Within PET-MAD, harmonic, on a structure that the potential relaxed and DFT didn't, TiSbTe4 [P3] is found to have a wavenumber of the lowest-lying q = 0 optical phonon computed with an ML potential (negative for an unstable mode) of -36 cm⁻¹, a highest Γ-point phonon frequency without LO-TO splitting (machine-learning potential) of 276 cm⁻¹, a lowest cell-doubling zone-boundary phonon frequency (MLIP, imaginary modes shown as negative) of -36 cm⁻¹, a MLIP minimum phonon frequency ω_min (negative if imaginary, otherwise 0) of -36 cm⁻¹ and a MLIP maximum phonon frequency of 276 cm⁻¹.
monoclinic MgSi₃ [P2₁/m] was studied in PET-MAD, harmonic, on a structure that the potential relaxed and DFT didn't, where its wavenumber of the lowest-lying q = 0 optical phonon computed with an ML potential (negative for an unstable mode) equals 26 cm⁻¹, its highest Γ-point phonon frequency without LO-TO splitting (machine-learning potential) equals 513 cm⁻¹, its lowest cell-doubling zone-boundary phonon frequency (MLIP, imaginary modes shown as negative) equals 14 cm⁻¹, its MLIP minimum phonon frequency ω_min (negative if imaginary, otherwise 0) equals 0 cm⁻¹, its MLIP maximum phonon frequency equals 513 cm⁻¹ and its ⟨ω_ph⟩ (ML potential) equals 294 cm⁻¹.
Within PET-MAD, harmonic, on a structure that the potential relaxed and DFT didn't, monoclinic Zr₂PtSb₄ [P2₁/m] is found to have a wavenumber of the lowest-lying q = 0 optical phonon computed with an ML potential (negative for an unstable mode) of 39 cm⁻¹, a highest Γ-point phonon frequency without LO-TO splitting (machine-learning potential) of 224 cm⁻¹, a lowest cell-doubling zone-boundary phonon frequency (MLIP, imaginary modes shown as negative) of 20 cm⁻¹, a MLIP minimum phonon frequency ω_min (negative if imaginary, otherwise 0) of 0 cm⁻¹, a MLIP maximum phonon frequency of 224 cm⁻¹ and a ⟨ω_ph⟩ (ML potential) of 128 cm⁻¹.
orthorhombic Sr₂NiGa₅Si [Pmma] was studied in PET-MAD, harmonic, on a structure that the potential relaxed and DFT didn't, where its wavenumber of the lowest-lying q = 0 optical phonon computed with an ML potential (negative for an unstable mode) equals -122 cm⁻¹, its highest Γ-point phonon frequency without LO-TO splitting (machine-learning potential) equals 435 cm⁻¹, its lowest cell-doubling zone-boundary phonon frequency (MLIP, imaginary modes shown as negative) equals -122 cm⁻¹, its MLIP minimum phonon frequency ω_min (negative if imaginary, otherwise 0) equals -122 cm⁻¹ and its MLIP maximum phonon frequency equals 440 cm⁻¹.
Within PET-MAD, harmonic, on a structure that the potential relaxed and DFT didn't, orthorhombic TiAlAs₂ [Pmn2₁] is found to have a wavenumber of the lowest-lying q = 0 optical phonon computed with an ML potential (negative for an unstable mode) of 12 cm⁻¹, a highest Γ-point phonon frequency without LO-TO splitting (machine-learning potential) of 398 cm⁻¹, a lowest cell-doubling zone-boundary phonon frequency (MLIP, imaginary modes shown as negative) of 5 cm⁻¹, a MLIP minimum phonon frequency ω_min (negative if imaginary, otherwise 0) of 0 cm⁻¹, a MLIP maximum phonon frequency of 412 cm⁻¹ and a ⟨ω_ph⟩ (ML potential) of 214 cm⁻¹.
Within a learned potential, harmonic, on a structure that the potential relaxed and DFT didn't, monoclinic Sr₅C₂Te [Cm] is found to have a wavenumber of the lowest-lying q = 0 optical phonon computed with an ML potential (negative for an unstable mode) of 7 cm⁻¹, a highest Γ-point phonon frequency without LO-TO splitting (machine-learning potential) of 1677 cm⁻¹, a lowest cell-doubling zone-boundary phonon frequency (MLIP, imaginary modes shown as negative) of -13 cm⁻¹, a MLIP minimum phonon frequency ω_min (negative if imaginary, otherwise 0) of -13 cm⁻¹ and a MLIP maximum phonon frequency of 1677 cm⁻¹.